DFT results

C₆H₁₆Al₂Cl₄N₂ (P-1) | rev-vdW-DF2 | harmonic average of the effective mass of holes over crystal directions: 2.689 mₑ
RbKS₅ (Cm), in the unit cell of RbKSe₅ | N12 | harmonic average of the effective mass of holes over crystal directions: 1.052 mₑ
Li₂RaGeSe₄ (I-42m), -1.6% uniaxial deformation along [100] | SOGGA | harmonic average of the effective mass of holes over crystal directions: 0.735 mₑ | strain energy: 0.937 meV atom⁻¹ | uniaxial normal stress (compression negative): -0.709 GPa
PbMgS2 (I-42d) | SCAN | harmonic average of the effective mass of holes over crystal directions: 0.767 mₑ
ScInGaCoO₆ (R3) | r²SCAN+rVV10 (remark: doubtful) | harmonic average of the effective mass of holes over crystal directions: 4.196 mₑ
Cd3Y2O6 (R3m), on the lattice of Mg3Y2O6 | PBEsol | harmonic average of the effective mass of holes over crystal directions: 0.781 mₑ
Pt₃PdS₈ (R-3m) | r²SCAN+D3(BJ) (remark: doubtful) | harmonic average of the effective mass of holes over crystal directions: 1.917 mₑ
O1-NiO2 (P-3m1) | r²SCAN+D3(BJ) (remark: doubtful) | harmonic average of the effective mass of holes over crystal directions: 3.414 mₑ
Ca₄Bi₄O₈IBr₃ (Cm), -0.5% (010) biaxial strain | r²SCAN | harmonic average of the effective mass of holes over crystal directions: 1.814 mₑ | strain energy: 0.429 meV atom⁻¹ | direction-averaged in-plane stress σ_ip (positive for tension): -0.477 GPa
ordered Sc₀.₅In₀.₅N (R-3m) | TPSS | harmonic average of the effective mass of holes over crystal directions: 0.411 mₑ
GaBN₂ (P-4m2), +1% uniaxial deformation along [110] | SCAN+rVV10 (remark: doubtful: the result may have an error that comes from the set-up or the analysis) | harmonic average of the effective mass of holes over crystal directions: 0.562 mₑ
ordered Sn₀.₅Ge₀.₅O₂ (Cmmm) | PBEsol | harmonic average of the effective mass of holes over crystal directions: 1.352 mₑ